DFT results

Q: What does hybrid DFT (HSE06) give for monoclinic CoCsO6Ti2 (C2/m)?
A: The calculated minimum direct energy gap is 4.18 eV.

Q: What does GW (G0W0 from r2SCAN) give for hexagonal Ge2Sb2Te5 (start: r²SCAN)?
A: The calculated Eg is 0.61 eV.
Measurements on Ge2Sb2Te5 (P-3m1) find an optical gap of 0.5 eV (hexagonal).

Q: What does DFT (PBEsol) give for monoclinic ClNbO4 (P21) (remark: without LO-TO splitting)?
A: The highest-frequency Γ mode without LO–TO splitting is 913 1/cm.

Q: What does PBE0 give for monoclinic AsO4Sb (P21/m)?
A: The PBE0 band gap is 5.43 eV.

Q: What does PBEsol, of the electrons alone give for orthorhombic GeOsS (Pmn21)?
A: The refr. index is 4.355 and the linear birefringence is 0.622.

Task: estimate the DFT (r2SCAN) result for Sr7ClF13 (P-6).
Answer: D_calc 4.53 g/cm3, decomposition energy (negative if stable) 42 meV/atom and cohesive energy of the solid 5.31 eV per atom

Q: What does r2SCAN+rVV10 give for monoclinic BiS2 (C2/m)?
A: The ε(0) is 52.9.

Task: estimate the DFT (r2SCAN) result for cubic GaH6K2Rh (Fm-3m).
Answer: net magnetic moment μ 0.00 μB/atom